PBE run on zinc-blende CdTe (space group F-43m), neutral Cd vacancy, 32-atom cell (remark: doubtful: the moment doesn't fit the electron count, so bands are partly filled on this k-mesh) finished: net spin magnetic moment per cell = 0.750 Bohr magnetons, max. atomic spin moment ms = 0.083 Bohr magnetons
PBE run on InAlP2 (space group No. 115), neutral indium vacancy (V_In), 32-atom cell (remark: doubtful: the moment doesn't fit the electron count, so bands are partly filled on this k-mesh) finished: net spin magnetic moment per cell = 0.765 Bohr magnetons, max. atomic spin moment ms = 0.067 Bohr magnetons
PBEsol run on Ge3Si3N8 (space group No. 146), carbon atom occupying a nitrogen lattice site (C_N) (next to 3 Ge), 1 in 16 finished: net spin magnetic moment per cell = 0.999 Bohr magnetons, max. atomic spin moment ms = 0.365 Bohr magnetons
r²SCAN run on MgZnSi2N4 (space group No. 4), carbon atom occupying a nitrogen lattice site (C_N) (site 4 of 4), 12.5% C finished: net spin magnetic moment per cell = 1 Bohr magnetons, max. atomic spin moment ms = 0.355 Bohr magnetons